Q: What does PBEsol ΔSCF on r²SCAN+rVV10 geometries give for a surface Mo atom (bonded to 2 O and 10 Mo, and to N of the adsorbate; 1.1 Å below the adsorbate-free surface's top heavy atom) beside reacted imidazole (split into C3H3N2 (on Mo) and H (on Mo)) on Mo(110), with half a layer of O in threefold hollows (2×1) (coverage 0.89 per nm²) (remark: its lab check passed, but had no case like this; other products may be lower)?
A: The binding energy E$_{b}$ of the molybdenum 3d5/2 level with respect to the Fermi energy after calibration to one experimental line is 228.34 eV and the E$_{B}$(Mo 3d5/2) − E$_{B}$(substrate Mo 3d5/2) is 0.44 eV.